Formula	Space group	System	Functional	Remark	Result
hexagonal gallium(III) nitride	-	calcium-on-gallium substitution paired with an aluminum-on-gallium substitution, charge 0, spin 1/2, about C1 symmetry, nucleus: Ca with 4 N at 2.20 to 2.26 Å, part of the defect, 2.26 Å from the atom with the most spin	r2SCAN on HSE06 geometries	the isotropic part lacks core polarization	⁴³Ca Fermi-contact hyperfine constant -1.42 MHz; anisotropic ⁴³Ca hyperfine constant b (A∥ = a + 2b) -6.35 MHz
the reaction Al(CH3)3* → Al(CH3)2* + CH3* on Al-terminated γ-TiAl(110) precovered with 6.6 I per nm²	-	1.37 nm² cell	optB88-vdW//rev-vdW-DF2	the same calculation in rev-vdW-DF2 missed its lab check on clean surfaces' barriers; the saddle has no imaginary mode on a rigid slab; the surface itself rearranges; the layer rearranges into a higher form than its reference, and a lower one may exist; may include a further rebuilding of the surface; getting through the layer probably has a higher barrier	ETS − E(gas-phase reactant) 1.47 eV
monoclinic ZrO2	P21/c	La on Zr's site next to Sc on Zr's site, charge -1, spin 1/2, about C1 symmetry, nucleus: Sc with 7 O at 2.03 to 2.66 Å, part of the defect, 2.04 Å from the atom with the most spin	HSE06 hybrid DFT	transition-metal guests' couplings missed their lab check; this charge is never the stable one	smallest-magnitude principal value of the ⁴⁵Sc hyperfine tensor -10.2 MHz; middle-magnitude principal ⁴⁵Sc HFCC -12.7 MHz; largest-magnitude principal value of the ⁴⁵Sc hyperfine tensor -13.0 MHz; core spin-polarisation part of the isotropic HFCC of scandium-45 1.47 MHz
β-gallium(III) oxide	C2/m	technetium-on-gallium substitution, charge +3, spin 1/2, on the Ga site with 4 O at a mean 1.84 Å, about Cs symmetry, nucleus: Tc with 4 O at 1.73 to 1.76 Å, part of the defect and with the most spin	r2SCAN on HSE06 geometries	-	∫(ρ↑ − ρ↓) dV over the atom's Voronoi cell 0.676 electrons